Simulation summary

Within HSE, SnIr2Te2S in P21 is found to have a theoretical band gap of 0.88 eV.
Within HSE, B2C3N6 in R-3c, no. 167 is found to have a theoretical band gap of 3.61 eV.
K2AgSbS3 in P213 was studied in HSE, where its theoretical band gap equals 3.03 eV.
Within r²SCAN, Ba2CaO3 in P-3m1 is found to have a theoretical band gap of 2.71 eV.